Computed values

Task: estimate the r2SCAN result for Cu in fcc Al (at the Σ3 (112)[1-10] STGB) (solute concentration per unit boundary area: 1.28 nm⁻²) (remark: this method missed its lab check).
Answer: segregation energy from its most stable site in bulk Al (negative if bound) (most stable site) -0.24 eV